IrPd3Sb4 (P-3m1)
functional: r2SCAN
rigidity modulus: 35 GPa
elastic modulus: 97 GPa